Computed values

Crystal, Space group, System, Functional, Remark, Result
Li₃PS₂Se₂, P4̄2₁m, "Li_Se⁰, supercell of 32 atoms", DFT-LDA, doubtful, total spin magnetic moment of the cell 0.333 Bohr magnetons; largest on-site spin moment 0.045 Bohr magnetons
LaYH6O6, P-6, "neutral H vacancy (site 2 of 2), 28-atom cell", rVV10, -, total spin magnetic moment of the cell 1 Bohr magnetons; largest on-site spin moment 0.610 Bohr magnetons
K2PtCl4, P4/mmm, "neutral K vacancy, 28-atom cell", r²SCAN+D3(BJ)-ATM, -, total spin magnetic moment of the cell 1 Bohr magnetons; largest on-site spin moment 0.129 Bohr magnetons
MgZnO2, P-6m2, "N substituting for O (next to 3 Mg and 2 Zn), 12.5% N", DFT (PBEsol), "doubtful: the moment doesn't fit the electron count, so bands are partly filled on this k-mesh", total spin magnetic moment of the cell 0.614 Bohr magnetons; largest on-site spin moment 0.210 Bohr magnetons
Y₂GeSiO₇, Cm, "Va_Si⁰, supercell of 55 atoms", DFT (PBEsol), -, total spin magnetic moment of the cell 4 Bohr magnetons; largest on-site spin moment 1.072 Bohr magnetons
TaIrCo₂, P4/mmm, "Co_Ta⁰, supercell of 32 atoms", DFT (PBEsol), doubtful, total spin magnetic moment of the cell 7.686 Bohr magnetons
MgS, P63mc, "neutral Mg vacancy (site 1 of 4), 48-atom cell", revPBE, -, total spin magnetic moment of the cell 1.989 Bohr magnetons; largest on-site spin moment 0.289 Bohr magnetons
BaTiO3, Amm2, "neutral Ti vacancy, 30-atom cell", DFT (PBEsol), -, total spin magnetic moment of the cell 4.001 Bohr magnetons; largest on-site spin moment 0.382 Bohr magnetons
beta-trisilicon tetranitride, P6₃/m, "N_Si⁰, supercell of 28 atoms", DFT (PBE), doubtful, total spin magnetic moment of the cell 0.452 Bohr magnetons; largest on-site spin moment 0.093 Bohr magnetons
manganous sulfide, R3̄m, "Va_S⁰, supercell of 28 atoms", DFT (PBE), -, total spin magnetic moment of the cell 0.000 Bohr magnetons; largest on-site spin moment 4.055 Bohr magnetons
anatase titanium(IV) oxide, -, "Va_O⁰, supercell of 30 atoms", DFT-LDA, -, total spin magnetic moment of the cell 0.000 Bohr magnetons; largest on-site spin moment 0.000 Bohr magnetons
chromium(III) nitride, I4/mmm, "O_N, 1/16 substitution", DFT (PBEsol), -, total spin magnetic moment of the cell 0.421 Bohr magnetons; largest on-site spin moment 2.237 Bohr magnetons
Ga₄TeSe₂S, P3m1, "Va_Ga⁰ (site 2 of 4), supercell of 32 atoms", PBE+D3, doubtful, total spin magnetic moment of the cell 0.333 Bohr magnetons; largest on-site spin moment 0.135 Bohr magnetons
BC8 carbon, -, "Ga_C, 1/32 substitution", DFT (PBEsol), "doubtful: the moment doesn't fit the electron count, so bands are partly filled on this k-mesh", total spin magnetic moment of the cell 0.792 Bohr magnetons; largest on-site spin moment 0.227 Bohr magnetons
BiSb₃Se₂Te₄, Cm, "Va_Sb⁰ (site 1 of 3), supercell of 30 atoms", r²SCAN+D3(BJ), doubtful, total spin magnetic moment of the cell 0.348 Bohr magnetons; largest on-site spin moment 0.033 Bohr magnetons
barium calcium tungsten oxide, I4/m, "La_Ba, 1/6 substitution", DFT (PBEsol), doubtful, total spin magnetic moment of the cell 0.104 Bohr magnetons; largest on-site spin moment 0.026 Bohr magnetons